First-principles data

crystal & space group & case & functional & result \\
\hline
Cs3Sn2H4F7 & C2/m & - & r2SCAN+rVV10 & magnetic moment 0.00 μ_B/atom \\
TlCa2AsTe4 & Cm & - & r2SCAN & V/N 32.5 A^3/atom \\
KICl2 & P63/mmc & gap: HSE06, wavelength: 589, thickness: 500 & PBE with independent particles and HSE06's gap & ion-clamped dielectric constant within the independent-particle approximation (IPA) 3.11 \\
K2Ti2O5·2H2O & C2/m & - & HSE06 & calculated Eg^dir 5.13 eV \\